Simulation summary

According to r²SCAN-L, a neutral Zr antisite on the Hf site in tetragonal Zn3Zr2Hf (P4/mmm, tetragonal) (24-atom simulation cell) has a density of states within about 0.4 eV of the Fermi energy of 0.472 states/eV per atom.
According to PBEsol, rhombohedral SnScLaSrO6 (R3, rhombohedral) (remark: doubtful: the cell and its end members may not have kept one structure) has a ΔH_mix relative to SrLa2SnO6 (R3) and SrSc2SnO6 (R3) of -82.72 meV/atom.
According to HISS, the (100) tetragonal CoSrNa2O4 surface (I-4, tetragonal) (thickness t = 5.7 Å) has a magnetization M of 0.38 μB per atom.
According to HSE06, a Co dopant on a Rh site in rhombohedral RhBiF6 (R-3, rhombohedral) (site fraction 1/4) (remark: doubtful: it includes the strain energy of another functional's geometry) has a substitutional energy of -1.53 eV.
According to PET-MAD-S 1.6 (machine-learned potential), a Br dopant on an I site in rhombohedral Mo3S3I (R-3, rhombohedral) (site fraction 1/4) has a substitutional energy of -0.55 eV.
According to r²SCAN, Cs2KCr3Te6 (C2/m) has a magnetization M of 0.75 μB per atom.
According to r²SCAN, triclinic Zn3Sr4SF13 (P1, triclinic) (long dopant–dopant distance) (remark: doubtful: the reference from which the result counts may be unsound) has an energy of the pair relative to the two isolated defects of -0.580 eV.
According to mBEEF, trigonal Al2HfSr3O9 (P-3m1, trigonal) (remark: doubtful: it includes the strain energy of another functional's geometry) has a formation energy per atom of -3.12 eV atom⁻¹.